First-principles data

Task: estimate the GGA-PBEsol result for monoclinic Cr$_2$TiVN$_4$ in No. 8 (in the unit cell of Cr$_2$TiNbN$_4$).
Answer: DOS within ~0.4 eV of E$_F$ 0.456 states/eV per atom and maximum spin magnetic moment on a single atom 2.164 μB

Q: What does r²SCAN give for monoclinic BaSiSb$_2$O$_8$ in No. 12 (remark: doubtful)?
A: The harmonic average of the effective mass of holes over crystal directions is 2.251 mₑ.

Q: What does LDA give for tetragonal CoCuAl$_2$ in No. 123 (in the unit cell of RuCuAl$_2$)?
A: The net spin moment is 0.10 μ_B/atom.

Q: What does SevenNet-l3i5 (machine-learned potential) give for monoclinic MgHg$_3$Se$_4$ in No. 7?
A: The compression modulus is 42 GPa.

Task: estimate the TASK result for Ga4AlInN6 in Cmmm (+1.6% uniaxial strain along [001]).
Answer: calculated band-gap energy 1.39 eV

Task: estimate the revTPSS result for cubic Ba$_2$BiTaO$_6$ (P = 5 GPa).
Answer: average electron effective mass 0.74 mₑ

Task: estimate the r²SCAN result for rhombohedral PdCu$_2$Li$_2$ in No. 166.
Answer: DOS within ~0.2 eV of E$_F$ 0.246 states/eV per atom

Q: What does BEEF-vdW give for tetragonal CuAgB$_2$Se$_4$ in No. 82?
A: The enthalpy of formation is -0.04 eV/atom.

Task: estimate the HSE12 result for tetragonal YRu$_4$Si$_6$ in No. 121.
Answer: calculated band-gap energy 0.00 eV

Q: What does vdW-DF give for trigonal Ni$_7$PtSn$_8$ in No. 164?
A: The volume per atom is 18.9 A^3/atom.

Q: What does HSE06+BSE give for monoclinic CaZnV$_2$O$_7$ in No. 5?
A: The binding energy of the first direct exciton is 1.422 eV, the optical gap (lowest bright exciton) is 3.602 eV and the n$_{BSE}$(589 nm) is 2.121.

Q: What does r²SCAN give for tetragonal CrPd$_3$ in No. 139 ((001) biaxial strain, ε = -2.4%) (remark: doubtful)?
A: The volume per atom is 14.6 A^3/atom.

Q: What does r²SCAN give for BeAg2SnSe4 in I-42m (+1% biaxial strain in the (001) plane)?
A: The lattice strain Δd/d$_0$ of the (001) planes is -1.125 %.

Q: What does evGW0@r²SCAN give for rhombohedral GeCl$_3$ in No. 148 (P = 3 GPa)?
A: The absorption edge at α = 10 μm⁻¹ is 6.905 eV and the imaginary refractive index (589 nm) is 0.000.

Q: What does DD-RSH-CAM give for C5H10F6N2O4S2 in P21/c?
A: The calculated minimum direct band gap is 10.96 eV.

Task: estimate the HSE12s result for cubic Zr$_6$InBi in No. 200.
Answer: DOS within ~0.2 eV of E$_F$ 1.032 states/eV per atom

Task: estimate the GGA-PBEsol result for orthorhombic YCo$_2$In in No. 51.
Answer: enthalpy of formation -0.28 eV/atom

Q: What does GGA-PBEsol give for LuAuTe₂ in R3̄m?
A: The lowest Γ-point phonon frequency excluding acoustic modes (imaginary reported as negative) is 15.50 1/cm.

Q: What does GGA-PBEsol give for cubic ZrAuIn in No. 215?
A: The volume per atom is 22.9 A^3/atom.

Task: estimate the MACE-MPA-0 (machine-learned potential) result for trigonal Ir$_3$AgCu$_2$ in No. 156 ((10-10) biaxial strain, ε = +0.5%).
Answer: volume per atom 14.3 A^3/atom

Task: estimate the vdW-DF2 result for InGa3Sb3As in R3m.
Answer: volume per atom 32.9 A^3/atom

Task: estimate the GGA-PBEsol result for FePt2Ni in P4/mmm (-1% uniaxial strain along [100]).
Answer: DOS within ~0.2 eV of E$_F$ 0.931 states/eV per atom, spin polarization around the Fermi energy -55.21 %, maximum spin magnetic moment on a single atom 3.103 μB, strain energy 0.885 meV/atom and uniaxial stress σ (positive in tension) -2.068 GPa

Q: What does r²SCAN+SOC give for tetragonal Al$_4$W$_5$ in No. 139?
A: The DOS within ~0.2 eV of E$_F$ is 0.552 states/eV per atom.

Task: estimate the r²SCAN result for CaYB2Se6 in R-3.
Answer: volume per atom 26.3 A^3/atom